Calculated properties

## Sn$_2$SSe$_3$ [P2/m, #10], two-dimensional crystal, 1 layer
r2SCAN+D3(BJ) results
E$_f$: -0.39 eV atom⁻¹

## ZrTi4Ir [C2/m]
r2SCAN results
density of states within about 0.4 eV of the Fermi energy: 1.030 states/eV per atom

## HfTe [P4/nmm, #129]
BEEF-vdW results
elastic stiffness constant C$_{33}$: 30.68 GPa
elastic stiffness constant C$_{44}$: 19.22 GPa
isotropic Poisson ratio (VRH): 0.234

## NiAuSn4 [P21/c], (001) surface, 6.6 Å film
r2SCAN+rVV10 results
vacuum work function: 4.44 eV

## Al$_2$SrAs$_2$ [P6$_3$/mmc, #194], neutral Sr self-interstitial ($\mathrm{Sr_{i}}$), 40-atom cell, from the pure elements
PBEsol results
defect formation energy: 0.17 eV

## IrFeB, thin (100)-oriented layer, about 8 Å thick (on the ordered crystal's own axes), with Mn for the outermost Fe
HSE06 results
vacuum work function: 4.64 eV

## Ba$_3$AsClBr$_2$ [P4/mmm, #123]
HSE06 results
lattice parameter along the a axis: 6.530 Å
cell parameter along the c axis: 6.635 Å
theoretical density: 4.004 g/cc
average nearest-neighbor distance: 3.265 Å
mean bond length at the As site for 6-fold coordination: 3.283 Å

## RhIn2 [P-62m]
PBEsol results
remark: without LO-TO splitting
top zone-centre optical mode: 194 cm⁻¹

## Au$_2$CaGeS$_2$Se$_2$ [C2, #5]
DD-RSH-CAM results
calculated max. energy gap near E$_F$: 2.106 eV
calculated ε(lowest unoccupied) − ε(highest occupied): 2.106 eV

## Fe$_2$Y$_3$B$_2$N$_3$ [I4/mmm, #139], neutral vacancy on the Fe sublattice ($\mathrm{V_{Fe}}$), 50-atom cell
HSE06 results
density of states within about 0.4 eV of the Fermi energy: 0.160 states/eV per atom
spin polarization near the Fermi level: 5.35 %
total magnetic moment per cell: 18.09 Bohr magnetons
largest local magnetic moment (spin contribution): 2.692 Bohr magnetons

## Zn$_2$HfSc(110) slab [P4/mmm, #123], 9.2 Å film
r2SCAN results
average nearest-neighbor distance: 2.798 Å
geometric slab thickness excluding atomic radii: 7.361 Å
shortest interatomic distance: 2.757 Å

## Bi2O2BrI [P4mm], sheet, 1 layer
PBEsol+D3(BJ) results
average electron effective mass: 0.21 m_e

## Zr$_6$C$_3$O$_2$ [C2/m, #12], neutral vacancy on the Zr sublattice ($\mathrm{V_{Zr}}$) (site 2 of 2), 33-atom cell
HSE06 results
density of states within about 0.4 eV of the Fermi energy: 0.229 states/eV per atom

## SrAu8Ag3 [Cm], Li substituting for Ag (next to 3 Ag, 12 Au and 1 Sr), 1 in 9
HSE06 results
remark: doubtful: it includes the strain energy of another functional's geometry
substitutional energy: -0.89 eV

## CuAg$_2$ [P4/nmm, #129], Pb-on-Ag substitution ($\mathrm{Pb_{Ag}}$) (13-fold site), 1 in 16
SCAN+rVV10 results
density of states within about 0.4 eV of the Fermi energy: 0.275 states/eV per atom

## MoTaN [P4/nmm, #129], Lu-on-Ta substitution ($\mathrm{Lu_{Ta}}$), 1 in 8
HSE06 results
density of states within about 0.4 eV of the Fermi energy: 0.192 states/eV per atom

## MnZn$_2$PN$_4$ [Fmm2, #42]
r2SCANh results
calculated max. energy gap near E$_F$: 1.210 eV
calculated ε(lowest unoccupied) − ε(highest occupied): 0.863 eV
largest local magnetic moment (spin contribution): 3.542 Bohr magnetons

## Ag$_2$RbCsSSe [Pm, #6]
HSE06 results
lattice parameter along the a axis: 5.603 Å
lattice parameter b: 5.222 Å
cell parameter along the c axis: 15.70 Å
theoretical density: 3.941 g/cc
average nearest-neighbor distance: 2.746 Å
mean bond length at the Ag site for 4-fold coordination: 2.614 Å

## MgRb$_2$Cl$_2$Br$_2$(100) slab [I4/mmm, #139], 12.5 Å film
SCAN results
ionization energy: 5.99 eV

## LaCuSe2 [P21/c], P substituting for Se (3-fold site), 1 in 16
HSE06 results
remark: doubtful: it includes the strain energy of another functional's geometry
substitutional energy: 2.04 eV

## OsClBr$_3$ [Cc, #9], neutral Cl on the Br site ($\mathrm{Cl_{Br}}$) (site 2 of 3), 30-atom cell
HSE06 results
calculated max. energy gap near E$_F$: 0.926 eV
calculated ε(lowest unoccupied) − ε(highest occupied): 0.926 eV
total magnetic moment per cell: 12 Bohr magnetons
largest local magnetic moment (spin contribution): 1.516 Bohr magnetons

## MnCs$_2$F$_2$Cl$_4$ [I4/mmm, #139], neutral vacancy on the F sublattice ($\mathrm{V_{F}}$), 36-atom cell, from the pure elements
PBEsol results
defect formation energy: 2.97 eV

## Ge$_3$Si(110) slab [P2$_1$/m, #11], 10.1 Å film, hydrogen-capped
r2SCAN results
E$_{surf}$ with the bulk solid and H$_2$ molecules as reference states: 0.375 J m⁻²

## RhFeBaAs$_2$(100) slab [I$\bar{4}$m2, #119], 4.0 Å film
PBEsol results
vacuum work function: 4.41 eV